Calculations on an added Sn atom in a-Si2N2O (for q = +1, averaged over cells with only the lowest-energy site of each counted) with r2SCAN meta-GGA (remark: this method missed its lab check; a learned potential made the glass; the guest binds to a flaw of the glass in some cells) yield a distance between Sn and the closest atom of 2.18 angstrom.